First-principles data

Calculations on ordered Hf0.5Zr0.5Si0.5Ge0.5O4 [I-4, #82] with MACE-MPA-0 (machine-learned potential) yield an elastic modulus C44 of 72.28 GPa, a max. Γ phonon freq. (computed cell) of 791.7 cm-1, an E_mix (ref. HfZrGe2O8 and HfZrSi2O8, both I-4) of 3.326 meV atom⁻¹, a VRH Poisson's ratio of 0.317, a speed of sound (longitudinal, polycrystalline) of 7.144 km/s and a S-wave velocity of the polycrystalline material of 3.701 km/s. Calculations on the (10-11) surface of ilmenite-type NaNbO3 [R-3] (8.9 Å film) with DFT (PBEsol) yield an ionization energy of 6.44 eV.